Calculated properties

Bi [Pmmn] was studied in r2SCAN+rVV10, where its density equals 9.99 g/cm³. As measured, Bi (arsenic structure, R-3m) has a density of 9.75 g/cm³. Within r²SCAN, tetragonal Ho₅Ir₄Si₁₀ [P4/mbm] is found to have a density of 9.30 g/cm³. monoclinic CaZn(AsO₄)F [C2/c] was studied in r²SCAN, where its density equals 4.44 g/cm³. rhombohedral Ba₃La₃Ti₄NbO₁₈ [R3m] was studied in r²SCAN, where its density equals 6.23 g/cm³. Fr2RbTaTe4 [I-42m] was studied in r2SCAN+rVV10 (remark: elastically unstable), where its density equals 5.44 g/cm³. tetragonal MgIn₂Sn [P4mm] was studied in r²SCAN, where its density equals 6.18 g/cm³. tetragonal strontium zinc oxide [I4̄2d] was studied in r²SCAN (remark: elastically unstable), where its density equals 5.40 g/cm³. Within r2SCAN+U, monoclinic Zn₂MnV₃O₈ [C2/m] is found to have a density of 5.18 g/cm³. Within r²SCAN, Ba2MnTiS6 [R-3m] is found to have a density of 4.22 g/cm³. PrNi2Sb2 [I4/mmm] was studied in r²SCAN, where its density equals 8.23 g/cm³. Within r2SCAN+U, orthorhombic Ca₃Mn₂O₇ [Cmcm] is found to have a density of 4.28 g/cm³. cubic Sr2NiWO6 [Fm-3m] was studied in r2SCAN+U, where its density equals 6.92 g/cm³. As measured, Sr2NiWO6 (tetragonal double perovskite, I4/m) has a density of 6.97 g/cm³ (powder, nanostructure, 292 K, X-ray density, nanocrystalline, 49 nm crystallites, XRD Rietveld refinement). Within r²SCAN, Sr2IrTaO6 [C2/m] is found to have a density of 8.48 g/cm³. orthorhombic Ag₃NbF₈ [C222] was studied in r2SCAN+rVV10, where its density equals 4.23 g/cm³. hexagonal Ce₃AgSiS₇ [P6₃] was studied in r²SCAN, where its density equals 4.79 g/cm³. tetragonal HoCuSb₂ [P4/nmm] was studied in r²SCAN, where its density equals 8.71 g/cm³.